DFT results

the gas-phase dissociative electron attachment e⁻ + Al(OH)(Me-amd)2 → Al(OH)(Me-amd)⁻ + Me-amd, Me-amd: N,N'-dimethylacetamidinato | B2GP-PLYP-D3(BJ)//ωB97X-D3(BJ) (remark: not checked against measurements) | 0 K thermochemical threshold energy: 4.45 eV
MgO (magnesium monoxide) [No. 225], complex formed by a substitutional gallium impurity at the magnesium site and a substitutional scandium impurity at the magnesium site, charge -1, spin 1/2, about C2v symmetry, nucleus: O with 5 Mg at 1.96 to 2.15 Å, 3.64 Å from the atom with the most spin, mean of 2 alike | r2SCAN on HSE06 geometries | ¹⁷O C$_Q$: 1.11 MHz | N↑ − N↓ in the atom's Voronoi cell: 0.021 electrons
a bilayer of H-WSTe (S-W-Te from the bottom) in AbA BcB stacking, sites lettered from the bottom, anions in capitals | rev-vdW-DF2 (remark: not checked against measurements; rough, as the gap is nearly or fully closed; sensitive to the choice of valence shells) | interlayer separation measured between the facing planes of atoms: 3.187 Å
amorphous Ga-Zn oxide (Ga:Zn = 1:2), O atom (bonded to 1 Ga and 3 Zn; 2.78 Å from the defect) at an O vacancy with one H 3.8 Å away (charge -1; as H on metal; the missing O was bonded to 2 Ga and 1 Zn; the metals nearest to the vacant site are Zn at 1.7 Å, Ga at 1.8 Å, Zn at 2.1 Å, Zn at 2.4 Å and Zn at 2.8 Å) | LAK on r2SCAN geometries (remark: such values missed their lab check; a learned potential made the glass; metals trap two of the electrons, and in HSE06 such forms are almost never as stable as charge +1) | ¹⁷O quadrupole coupling C_Q (eQV_zz/h): -1.63 MHz
C (carbon) [No. 227], complex formed by a boron substitutional and an oxygen substitutional, charge 0, spin 1/2, about Cs symmetry, nucleus: C with 3 C at 1.48 Å, with the most spin | hybrid DFT (HSE06) | smallest-magnitude principal value of the ¹³C hyperfine tensor: 77.3 MHz | A(¹³C) principal value (second largest in magnitude): 77.3 MHz | ¹³C hyperfine tensor eigenvalue with the largest absolute value: 316 MHz | core spin-polarisation contribution to the ¹³C Fermi contact term: -95.1 MHz
4H-carborundum, complex formed by a substitutional boron impurity at the silicon site and a substitutional gallium impurity at the silicon site, charge-state-specific ground-state geometry | DFT (r2SCAN) (remark: not checked against measurements) | acceptor level (0/-) above E$_v$: 0.33 eV | pressure coefficient of the energy separation from the VBM up to the (0/-1) level: -2 meV/GPa | pressure dependence of the (0/-1) level depth below E$_C$, d(E$_C$ − E$_T$)/dP: 4 meV/GPa
polar o-phase (Pca21) Hf$_{0.5}$Zr$_{0.5}$O$_2$ (111) layer between two grounded Rh (111) contacts, 6 cation planes thick, ordered alloy, fcc Rh strained to fit the film, abrupt single-domain model, polarization counted from cubic fluorite, with 1 O removed for each outermost cation at its top interface | PBEsol on r2SCAN+rVV10 geometries (remark: not checked against measurements) | up-minus-down polarization difference in n-type SBH, averaged over both electrodes: -0.21 eV | energy difference between polarization states (up minus down): 0.39 J/m2
polar o-phase (Pca21) Hf$_{0.5}$Zr$_{0.5}$O$_2$ (010) film with 6 layers of metal ions and vacuum on both sides, polar along c, Hf and Zr ordered in alternate layers, after adsorption of 1 HCl on each face of the 27 Å² cell | PBEsol on r2SCAN+rVV10 geometries (remark: not checked against measurements; the bare film is only metastable) | binding energy per adsorbed HCl relative to the pristine film (negative for favorable binding): -1.941 eV
reaction Ru(dmbd)(CO)3* → Ru(CO)3* + dmbd* on Al-terminated RuAl(100) precovered with 22.3 Ru per nm², 1.61 nm² cell, dmbd: 2,3-dimethylbutadiene | RPBE//rev-vdW-DF2 (remark: the surface itself rearranges; may include the slab's own magnetism; the layer rearranges into a higher form than its reference, and a lower one may exist; the search may have missed a lower arrangement of the layer; no saddle was found on the path; it binds differently on the clean surface; the clean surface's value is doubtful) | peak energy shift ΔE$_{peak}$ vs. the clean surface (proposed path, gas-referenced energies): -2.75 eV
second transition structure in the reaction where H3PO4 cleaves the Si–N bond of Si(OH)3–NHSi(OH)3 (a molecular model of silicon nitride) in water, 3 further explicit waters, etchant at 1 mol/L, associative path; at this point: H transfer | ωB97M-V/SMD//B3LYP-D4 | Wiberg index of the scissile Si–N bond to the leaving group: 0.45 | IAO charge on the central Si atom: 1.87 e | IAO charge on the leaving N: -0.96 e
Pd_3 on θ-TaN(0001) terminated by 1 ML NH at the next N sites, lowest-lying isomer found, unreacted with the support | RPBE (remark: the same calculation in r2SCAN+rVV10 missed its lab check; this method wrongly makes the bulk metal magnetic; a cluster changed between flat and heaped in this method; an idealized termination; the flat form isn't level) | formation energy per atom relative to the bulk metal: 1.85 eV
elemental silicon-I, bismuth-vacancy complex, charge state -1, S = 1, approximately C_3v symmetry | PBEsol on HSE06 geometries (remark: such values missed their lab check; not corrected for spin contamination) | spin-spin dipolar zero-field splitting parameter D: 384 MHz | magnitude of the spin-spin contribution to the fine-structure parameter E: 0.00 MHz